clean anatase TiO2(101), surface Ti atom (bonded to 5 O, and to N of the adsorbate; 0.6 Å below the adsorbate-free surface's top heavy atom) beside intact adsorbed SiMe3(NMe2), adsorbed at an areal density of 0.86/nm² by PBEsol ΔSCF on r2SCAN+rVV10 geometries (remark: its lab check passed, but had no case like this; less sure, as electrons probably drifted into a level that the hole pulls down; less sure for a transition metal in a compound) → Ti 2p3/2 binding energy shift relative to the substrate peak -0.05 eV
bare TiN(100), surface Ti atom (bonded to 5 N, and to N of the adsorbate; 0.4 Å above the adsorbate-free surface's top heavy atom) beside intact adsorbed NH, coverage 0.86 per nm² by RPBE ΔSCF on r2SCAN+rVV10 geometries (remark: its lab check passed, but had no case like this; a bond of the surface opens) → Ti 2p3/2 binding energy shift relative to the substrate peak 0.28 eV